amorphous HfO2 film surface with an areal OH density of 6.7/nm², reaction O-H* + EtI → O-C2H5* + HI (EtI = iodoethane), A = 1.19 nm² per cell
functional: optB88-vdW//r2SCAN+rVV10
remark: r2SCAN+rVV10 missed its lab check on barriers; one patch of a glass that a learned potential made; the saddle may be that of another motion
activation barrier from the adsorbed state: 1.08 eV
ETS relative to the separated reactants: 0.18 eV
largest step barrier relative to a minimum on the path: 1.05 eV

hydrogen-covered silicon (001)-2×1 surface with its in-plane lattice parameter changed by +1.5%, reaction Si2H6(g) + H* → SiH3* + SiH4(g) (exchange with a surface group; the molecule's Si atom gives one of its own H atoms to the leaving group, and takes the surface's) at a surface Si atom, A = 2.44 nm² per surface cell
functional: ωB97M-V//r2SCAN+rVV10
remark: not checked against measurements
activation energy from the adsorbed state: 1.93 eV
ETS relative to separated reactants: 1.42 eV
Ea,rev (from an intermediate): 1.96 eV
max(Ej − Ei) over all states i and later states j of the reaction path, including the desorbed state: 1.93 eV

α-cristobalite SiO2(101) surface with a single-silanol density of 4.9 nm⁻², reaction O-Si(nPr)(OMe)2* + H2O → O-Si(OH)(OMe)2* + C3H8 (co-reactant's ligand exchange; following O-H* + Si(nPr)(OMe)3 → O-Si(nPr)(OMe)2* + MeOH; the grafted Si is bonded to one O of the surface), A = 1.63 nm² per surface cell
functional: ωB97M-V//r2SCAN+rVV10
remark: r2SCAN+rVV10 missed its lab check on barriers; a higher saddle may lie on the way
activation energy from the adsorbed state: 2.48 eV
ETS relative to separated reactants: 1.92 eV
backward barrier from the adsorbed products: 3.24 eV

β-Si3N4(0001) with surface group densities of 6.0 nm⁻² for OH and 6.0 nm⁻² for NH, etch step (*N)SiF3 + HF(g) + H2O(g) → *NH + H2O(g) + SiF4(g) (HF breaking the last Si-N back bond, with H2O as the proton's relay; once the site has reacted with 2 HF), simulation cell of 1.50 nm²
functional: HSE06-D3(BJ)//r2SCAN+rVV10 with a CCSD(T) cluster correction
remark: r2SCAN+rVV10 missed its lab check on barriers; the surface is metastable, as it has a lower form
activation energy from the adsorbed state: 1.55 eV
TS energy relative to isolated reactants: 0.49 eV
backward barrier from the surface-bound products: 2.18 eV

clean TiN(100), reaction Mo(PhEt)2 → C16H19Mo* + H* (by C-H scission, on the surface's metal atoms; Mo(PhEt)2 = bis(ethylbenzene)molybdenum) at a full inhibitor layer of aniline (bound by aniline → C6H6N* + ½ H2; 4.5 per nm²), less one molecule per cell,, A = 1.78 nm² per cell
functional: rev-vdW-DF2//r2SCAN+rVV10
remark: not checked against measurements; other bonds change too
activation barrier from the adsorbed state: 1.77 eV

Si0.5Ge0.5(100)-(2×1) slab with every dimer atom bonded to a single F, etch step (*Ge)2(*SiF)GeF + H(g) → (*Ge)2GeHF + *SiF• (H• breaking the Ge-Si dimer bond, from the Ge side), surface area of 1.22 nm² per cell
functional: r2SCAN+rVV10
remark: this method missed its lab check on barriers; no saddle was found; one random arrangement of the alloy; semilocal DFT tends to lower or remove radicals' barriers
barrier height measured from the initial state of the reaction path: 0.00 eV

clean tungsten (110) surface, reaction Ru(EtCp)(dmpd) → C14H19Ru* + H* (by C-H scission; Ru(EtCp)(dmpd) = (2,4-dimethylpentadienyl)(ethylcyclopentadienyl)ruthenium), A = 1.13 nm² per cell
functional: RPBE//r2SCAN+rVV10
remark: r2SCAN+rVV10 missed its lab check on barriers; crowded by its periodic images; from a constrained structure, not a true saddle; the adsorbed molecule has a nearly broken bond
activation barrier from the adsorbed state: 1.77 eV